First-principles data

compound, symmetry, case, functional, remark, surface formation energy [J/m^2]
tetragonal RhGa3, "P42/mnm, No. 136", "(100) surface plane, 12.9 Å film", HSE06, doubtful: it includes the strain energy of another functional's geometry, 1.54
orthorhombic Ta5Co, "Cmmm, No. 65", "(100) surface plane, 9.1 Å film", HSE06, doubtful: it includes the strain energy of another functional's geometry, 2.44
monoclinic Ti2TaW2Mo4, "C2/m, No. 12", "(100) surface plane, 12.7 Å film", HSE06, doubtful: it includes the strain energy of another functional's geometry, 3.27
tetragonal ScFeSi, "I4/mmm, No. 139", "(100) surface plane, 3.8 Å film", r2SCAN, doubtful, 1.90
Y3Sb2Te, P-3m1, "(11-20) surface, 8.6 Å film", r2SCAN+D3(BJ)-ATM, -, 1.16
tetragonal Ti5ZnGa2, "I4/mmm, No. 139", "(100) surface plane, 9.9 Å film", HSE06, doubtful: it includes the strain energy of another functional's geometry, 1.82
tetragonal BaZn2Si2, "I4/mmm, No. 139", "(100) surface plane, 6.7 Å film", r2SCAN, -, 0.89
Rb2P2MnS6, P21/c, "(010) surface, 12.2 Å film", PBEsol, -, 0.13
CrIr, P-6m2, "(11-20) surface, 9.3 Å film", PBEsol, -, 3.43
rhombohedral IrRh2In4, "R-3m, No. 166", "(10-11) surface plane, 11.5 Å film", r2SCAN, -, 1.36
NiNbO4, I41md, "(100) surface, 9.8 Å film", HSE06, doubtful: it includes the strain energy of another functional's geometry, 0.61
VNbO4, C2/m, "(001) surface, 12.5 Å film", r2SCAN, -, 0.85